Q: What does r2SCAN give for Sc2VB6 in P6/mmm?
A: The field gradient Vzz (Sc) is 0.69 ×10²¹ V/m², the field gradient's asymmetry (Sc) is 0.00, the quadrupole coupling size (Sc) is 3.69 MHz, the highest NQR line (Sc) is 0.791 MHz, the field gradient Vzz (V) is 2.59 ×10²¹ V/m² and the field gradient's asymmetry (V) is 0.00.

Task: estimate the r2SCAN result for YSc3O6 in Ia-3.
Answer: field gradient Vzz (O) -1.97 ×10²¹ V/m², field gradient's asymmetry (O) 0.61, quadrupole coupling size (O) 1.22 MHz and highest NQR line (O) 0.344 MHz

Task: estimate the r²SCAN+rVV10 result for SrMnC in P4/nmm.
Answer: field gradient Vzz (Sr) -9.71 ×10²¹ V/m², field gradient's asymmetry (Sr) 0.00, quadrupole coupling size (Sr) 71.6 MHz, highest NQR line (Sr) 11.9 MHz, field gradient Vzz (Mn) 5.47 ×10²¹ V/m² and field gradient's asymmetry (Mn) 0.00

Task: estimate the r2SCAN result for NaH2PO4·H2O in Pna2_1.
Answer: field gradient Vzz (Na) 0.57 ×10²¹ V/m², field gradient's asymmetry (Na) 0.52, quadrupole coupling size (Na) 1.43 MHz, highest NQR line (Na) 0.744 MHz, field gradient Vzz (P) -4.11 ×10²¹ V/m² and field gradient's asymmetry (P) 0.55

Q: What does r2SCAN give for Zr12CuAl3 in P4/mmm?
A: The field gradient Vzz (Cu) is -0.50 ×10²¹ V/m², the field gradient's asymmetry (Cu) is 0.00, the quadrupole coupling size (Cu) is 2.65 MHz and the highest NQR line (Cu) is 1.32 MHz.

Q: What does r2SCAN give for HfNbC2 in P4/mmm?
A: The field gradient Vzz (Hf) is 1.95 ×10²¹ V/m², the field gradient's asymmetry (Hf) is 0.00, the quadrupole coupling size (Hf) is 159 MHz, the highest NQR line (Hf) is 34.0 MHz, the field gradient Vzz (Nb) is -3.13 ×10²¹ V/m² and the field gradient's asymmetry (Nb) is 0.00.

Task: estimate the r²SCAN+rVV10 result for C13H14N2O5S in P-1.
Answer: field gradient Vzz (S) 19.7 ×10²¹ V/m², field gradient's asymmetry (S) 0.86, quadrupole coupling size (S) 33.0 MHz and highest NQR line (S) 18.4 MHz

Task: estimate the r²SCAN+rVV10 result for Ca2SnSe4 in Pnma.
Answer: field gradient Vzz (Sn) -2.75 ×10²¹ V/m² and field gradient's asymmetry (Sn) 0.32

Task: estimate the r2SCAN result for Rb3BeF5 in I4/mcm.
Answer: field gradient Vzz (Be) -0.016 ×10²¹ V/m², field gradient's asymmetry (Be) 0.00, quadrupole coupling size (Be) 0.021 MHz and highest NQR line (Be) 0.010 MHz

Q: What does r2SCAN give for Hf2ZrNi4Bi4 in I-42m?
A: The field gradient Vzz (Hf) is -0.92 ×10²¹ V/m², the field gradient's asymmetry (Hf) is 0.00, the quadrupole coupling size (Hf) is 74.9 MHz, the highest NQR line (Hf) is 16.1 MHz, the field gradient Vzz (Zr) is -1.45 ×10²¹ V/m² and the field gradient's asymmetry (Zr) is 0.00.

Task: estimate the r2SCAN result for LiAcAsH in P4/nmm.
Answer: field gradient Vzz (Li) -0.005 ×10²¹ V/m², field gradient's asymmetry (Li) 0.00, quadrupole coupling size (Li) 0.0053 MHz, highest NQR line (Li) 0.0026 MHz, field gradient Vzz (Ac) 23.0 ×10²¹ V/m² and field gradient's asymmetry (Ac) 0.00

Task: estimate the r2SCAN result for Sr8PdGe2 in C2/m.
Answer: field gradient Vzz (Pd) -5.69 ×10²¹ V/m², field gradient's asymmetry (Pd) 0.17, quadrupole coupling size (Pd) 90.7 MHz, highest NQR line (Pd) 27.1 MHz, field gradient Vzz (Ge) 3.19 ×10²¹ V/m² and field gradient's asymmetry (Ge) 0.79